Calculated properties

## HgSnBi2 (R-3m), (11-20) surface, 4.4 Å thick film
r²SCAN results
work function φ: 4.54 eV

## CrCo4Rh4 (Cm)
r²SCAN results
remark: doubtful: the cells may be in different spin or electronic states, so their differences needn't come from the stated change
total magnetic moment per atom: 1.34 Bohr magnetons per atom

## Ca3MnNiO6 (R-3c), Sn substituting for Mn, 1 in 4
DD-PBE0 results
remark: not the ground state
calculated largest spacing between adjacent energy levels near the Fermi level: 3.800 eV
calculated energy gap between occupied and unoccupied states: 3.800 eV
total magnetization of the cell: 17 μB
largest local spin magnetic moment μ_spin: 2.635 μB

## W3MoGeSi7 (Imm2), Zr substituting for W (next to 1 Ge and 9 Si), 1 in 9
HSE06 results
density of states within about 0.4 eV of the Fermi energy: 0.168 states/eV per atom

## InSnBi (I4mm), (100) surface, 7.2 Å thick film
r2SCAN+SOC results
work function φ: 3.92 eV

## BaCu2Ge (C2/m)
r²SCAN results
calculated energy band gap: 0.00 eV

## LiH2SeI (Pmma), arsenic substitutional on selenium (As_{Se}), 1 of 8 replaced
DD-r2SCANH results
remark: doubtful: the result may have an error that comes from the set-up or the analysis
largest local spin magnetic moment μ_spin: 0.110 μB

## Hf6In5Sb (Cmmm), (010) surface, 19.8 Å thick film
PET-OMat-S (machine-learned potential) results
surface formation energy: 1.14 J/m²

## Ag2CuInS4 (I-4)
r²SCAN results
lattice parameter a: 5.687 Å
lattice parameter c: 10.88 Å

## Pb2SnSTe2 (P3m1)
HSE06 results
remark: doubtful
direction-averaged hole mass m_h (harmonic mean): 0.175 m₀

## VMo2NbSe8 (P-6m2), phosphorus substitutional on selenium (P_{Se}) (site 4 of 4), 1 of 24 replaced
HSE06+D3(BJ) results
remark: doubtful: the cells may be in different spin or electronic states, so their differences needn't come from the stated change
density of states within about 0.4 eV of the Fermi energy: 0.188 states/eV per atom
spin polarisation of the electronic states near the Fermi level: 5.23 %
total magnetization of the cell: 3.015 μB

## BaIr2GaSn (P4/nmm)
MACE-MPA-0 (machine-learned potential) results
bulk modulus B: 92 GPa

## CeRuAsO (P4/nmm)
r²SCAN results
total magnetic moment per atom: 0.18 Bohr magnetons per atom

## Mg3ZrPt2 (Pmc21), (110) surface, 3.7 Å film
r²SCAN results
surface formation energy: 1.39 J/m²

## TiFePt2 (I4/mmm)
WC results
density of states within about 0.2 eV of the Fermi energy: 0.626 states/eV per atom
average v_F: 4.046 10⁵ m/s
spin polarisation of the electronic states near the Fermi level: -33.06 %
largest local spin magnetic moment μ_spin: 2.644 μB

## CaCu6Sb4 (P3)
r²SCAN results
lattice parameter a: 7.586 Å
lattice parameter c: 4.059 Å

## high-pressure cubic palladium(II) fluoride, antimony substitutional on palladium (Sb_{Pd}), 1 of 8 replaced
rMS-RPBEl results
remark: doubtful: it includes the strain energy of another functional's geometry
energy of substitution: -4.17 eV

## ilmenite zinc metastannate, tantalum substitutional on zinc (Ta_{Zn}), 1 of 8 replaced
r²SCAN results
lattice parameter a: 5.362 Å
lattice parameter c: 14.30 Å
average bond length at the dopant site (6 nearest neighbors): 2.005 Å
ΔV_atom/V_atom: 4.153 %

## RaCd2As2 (P-3m1), (11-20) surface, 9.1 Å film
PBEsol results
E_vac − E_CBM: 3.43 eV

## Ba2Pd4Sn3Bi (P-4m2), Cd substituting for Sn (4-fold site), 1 in 9
PBEsol results
lattice parameter a: 4.784 Å
lattice parameter c: 10.60 Å
average bond length at the dopant site (4 nearest neighbors): 2.849 Å
ΔV_atom/V_atom: -0.146 %

## Ba3YSb3 (C2/c), neutral missing antimony atom (v_{Sb}) (next to 6 Ba and 1 Y), 28-atom supercell, elemental reference states
r²SCAN results
formation energy: 3.53 eV

## RuCo6 (R-3)
r2SCAN+rVV10 results
density of states within about 0.2 eV of the Fermi energy: 0.652 states/eV per atom
spin polarisation of the electronic states near the Fermi level: -55.78 %
largest local spin magnetic moment μ_spin: 1.975 μB

## ZrNbO4 (I41md)
SevenNet-0 (machine-learned potential) results
remark: without LO-TO splitting
highest optical phonon frequency at Γ: 576 cm^-1

## Ca6NiAs2 (P-62m), (10-10) surface, 13.6 Å thick film
r²SCAN results
density of states within about 0.2 eV of the Fermi energy: 0.447 states/eV per atom